crystal; system; method; remark; shortest bond from adsorbate Cu to surface Al [Å]; shortest bond from adsorbate Cu to surface Cu [Å]; shortest bond from adsorbate O to surface Al [Å]; shortest bond from adsorbate O to surface Cu [Å]; longest O-C bond length within the adsorbate [Å]; longest C-C bond length within the adsorbate [Å]
Cu(hfac)2 adsorbed on Al/Cu-terminated θ-CuAl2(101); hfac: hexafluoroacetylacetonate; rev-vdW-DF2; "a bond is so stretched that an adsorbate may be little more than its pieces; some starts fell apart, so it may be short-lived"; 2.41; 2.48; 1.80; 2.23; 1.33; 1.55